Computed values

compound  space group  case  theory  remark  bond length d of the most stretched Si–Si pair at a tensile strain of 12.5% [angstrom]
MoSi2 (molybdenum silicide)  P6_222, no. 180  C40 structure, uniaxial tension along [0001], all other stress components relaxed  r²SCAN  treated as a metal, though r2SCAN gives it a small gap  2.778